Within LAK on r2SCAN geometries, an O atom (bonded to 1 In, 1 Ga and 2 Zn; 2.82 Å from the defect) at an O vacancy (charge +2; the missing O was bonded to 2 In and 2 Ga; nearest metals Ga at 2.2 Å, In at 2.3 Å, Ga at 2.3 Å, In at 2.7 Å and Zn at 3.0 Å) in InGaZnO4 in the amorphous state (remark: such values missed their lab check; a learned potential made the glass; includes a lasting rearrangement of the glass) is found to have a quadrupole coupling C_Q of ¹⁷O of 2.12 MHz.